An ordered monolayer of the amine C12H27N (R-NH2 → RNH2*, R = dodecyl) on bare Au(111) (4.58 molecules per nm², 1 per cell) was studied in r2SCAN+rVV10 on rev-vdW-DF2 geometries (remark: not checked against measurements; without the herringbone reconstruction), where its grafting energy per molecule from the vapour onto the ungrafted surface (favourable when negative) equals -1.50 eV and its substrate work function before coating equals 5.25 eV.
Within HSE06, a Lu–C defect pair (Lu_Hf–C_O) in m-hafnium dioxide (in its lowest form at each charge) (remark: its two charges lie on unlike sites or axes; not checked against measurements) is found to have a charge-state transition level (2+/3+) referenced to the VBM of 2.68 eV, a pressure coefficient of ε(+3/+2) − EV of -41 meV/GPa and a pressure coefficient of the (+3/+2) transition level relative to the conduction band, as depth below the CBM of 42 meV/GPa.
the aqueous reaction in which the HO2⁻ anion oxidizes the germanium–silicon bond of the SiGe model cluster GeH(OH)2-SiH3 (3 further explicit waters, etchant at 1 mol/L, multistep oxidation) was studied in ωB97M-V/SMD//B3LYP-D4 (remark: this method missed its lab check; ωB97M-V's barriers for Ge and SiGe are far above those from measured etch rates), where its Gibbs energy of activation at 25 °C taken as the largest increase from the reactants or any preceding minimum on or off the reaction path equals 45.5 kJ mol⁻¹ and its log10 of the reaction rate per bond in 1/s from the Eyring equation at 25 °C with 1 M etchant equals 4.8.
the aqueous cleavage of the Ge-N bond of GeF3-NH2 (a cluster model of the oxidised surface of a nitride of Ge) by acid hydrolysis with H3O⁺ (3 further explicit waters, etchant at 1 mol/L, associative path) was studied in PBE0-D3(BJ)/SMD//B3LYP-D4 (remark: this method missed its lab check; in ωB97M-V/SMD it lies below a neighboring minimum, so is no barrier from that side), where its ΔG(separated reactants → TS2) at 25 °C (H transfer) equals 3.6 kJ mol⁻¹.
Within DD-r2SCAN, F on O's site in Si2N2O (Cmc21) (net spin 1 μB at charge 0 and 0 μB at charge -1, in a metastable form at charge 0) (remark: one charge is never the lowest (negative U); it has rearranged away from the named sites) is found to have a charge-state transition level (1-/0) referenced to the VBM of 4.14 eV and a charge-state transition level (1-/0) under the CBM of 3.91 eV.
Within r2SCAN+rVV10//rev-vdW-DF2, the reaction Ni(CH2CHCH2)(Cp)* + H* → Ni(Cp)* + CH3CHCH2* on Ni/Si-terminated NiSi(010) (axes b < a < c) (remark: this method puts whole depositions too far uphill) is found to have a reaction energy E_rxn, non-interacting separate adsorbates of -1.83 eV.
Within harmonic transition-state theory on rev-vdW-DF2, the reaction Ru(EtCp)(dmpd)* → Ru(dmpd)* + (EtCp)* on Ru(10-15) precovered with 11.8 H per nm² (1.69 nm² cell, dmpd: 2,4-dimethylpentadienyl) (remark: this method missed its lab check on clean surfaces' barriers; the barrier may be far too high, as the path may not begin at the reactant's lowest pose; DFT didn't follow the whole path; may be too fast, as any rise to the separated fragments isn't counted) is found to have a log10 of the forward rate constant in s⁻¹ at 200 °C of -4.2, a log10 of the forward rate constant in s⁻¹ at 300 °C of -1.2, a log10 of the forward rate constant in s⁻¹ at 400 °C of 1.0 and a log10 of the reactive sticking probability at 300 °C, assuming no blocking by the layer of 0.0.
Within r²SCAN, substitutional Cd on the N site (Cd_N) in cubic tungsten mononitride (WN) (Pm-3m) (remark: not checked against measurements) is found to have an E_sol(Cd) vs. bulk Cd and N2 of 5.60 eV.
Within r2SCAN+rVV10, a rutile-type GeO2(110) slab with 3.7 HBr per nm² adsorbed on its originally bare surface (1.07 nm² cell) (remark: sensitive to the slab's thickness) is found to have a mean Bader charge before modification of surface Ge bonded to 1 Br of the added atoms of 2.53 e, a Q_Bader (mean, after modification) of surface Ge bonded to 1 added Br of 2.41 e, a pre-modification average Ge–O back-bond distance (bonds that remain unbroken) at surface Ge sites that bind 1 added Br of 1.852 angstrom and a mean interatomic distance along intact Ge–O back bonds in the modified surface, for surface Ge binding 1 added Br of 1.907 angstrom.
The reaction Zr* + 4 F* + 3 Hacac(g) → Zr vacancy + ZrF(acac)3(g) + 3 HF(g) at a top Zr atom (originally bonded to 6 F) on amorphous ZrF4 (1.39 nm² cell) was studied in rev-vdW-DF2//r2SCAN+rVV10 (remark: r2SCAN+rVV10 missed its lab check on which materials etch; one site of one small amorphous model), where its overall reaction energy per atom removed equals 2.49 eV.
a rearranged form of bare monoclinic ZrO2(001), after replacing 11.2 O per nm² by S (1.07 nm² cell) was studied in r2SCAN+rVV10 (remark: a rebuilt layer, which a real surface needn't reach), where its mean Bader charge before modification of surface Zr bonded to 1 S of the added atoms equals 2.68 e, its Q_Bader (mean, after modification) of surface Zr bonded to 1 added S equals 2.62 e, its pre-modification average Zr–O back-bond distance (bonds that remain unbroken) at surface Zr sites that bind 1 added S equals 2.180 angstrom and its mean interatomic distance along intact Zr–O back bonds in the modified surface, for surface Zr binding 1 added S equals 2.161 angstrom.
Hg on Ga's site in wurtzite GaN (P63mc) (charge +1, spin 1, about Cs symmetry) was studied in PBEsol on HSE06 geometries, where its total spin population on the Ga atoms equals 0.02 electrons, its total spin population on the Hg atoms equals 0.14 electrons and its total spin population on the N atoms equals 1.84 electrons.
Within ωB97X-D3(BJ), the transition state of the gas-phase ligand exchange Pt(CH3)2(cod) + SiH2Cl2 → PtH(CH3)(cod) + SiHCl2CH3 (singlet path, step 2 of 2; cod: 1,5-cyclooctadiene) is found to have an interatomic distance R(Pt-C) for the bond cleaved during the reaction of 2.32 angstrom, a Mayer bond order for the platinum–carbon bond that undergoes cleavage in the reaction of 0.35, an interatomic distance R(Si-H) for the bond cleaved during the reaction of 3.25 angstrom, a Mayer bond order for the silicon–hydrogen bond that undergoes cleavage in the reaction of 0.03, a separation of the platinum and hydrogen atoms between which the reaction forms a bond of 1.57 angstrom and a platinum-hydrogen bond order from Mayer analysis for the bond that the reaction forms of 0.83.
Within HSE06 on r2SCAN geometries, an In atom (bonded to 6 O; to 7 O without the defect; 2.91 Å from the defect) at interstitial H (charge +1; as a hydroxyl; nearest metals Zn at 2.5 Å, In at 2.6 Å, In at 2.7 Å, In at 2.9 Å and In at 3.1 Å) in amorphous In-Zn oxide (In:Zn = 5:1) (remark: such values missed their lab check, which had only other elements; a learned potential made the glass; the sign means little, as η is near 1) is found to have a C_Q (e²qQ/h) of ¹¹⁵In of -258 MHz.
Within r2SCAN+rVV10, the band of the Ru-C stretch of C bonded to O and Ru (one mode per cell) at the reacting site after the step O-Ru(C5H5)(CO)2* + H2O → O-Ru(OH)(CO)2* + CpH (earlier: RuCpEt(CO)2 binds at O-H and loses Et as C2H6) on α-cristobalite SiO2(101) with 4.9 single silanols per nm² (1.6 nm² cell) (remark: not checked against measurements; the product may have lower forms) is found to have an infrared intensity I⊥ (per cell, field perpendicular to the surface plane) of 1.6 km/mol.
the addition reaction MoO2Cl2 + H2S → MoO(OH)(SH)Cl2 in the gas phase was studied in PBE0-D3(BJ)//ωB97X-D3(BJ) (remark: not checked against measurements), where its enthalpy of the singlet transition state relative to the separated reactants at 298 K equals 69.9 kJ mol⁻¹.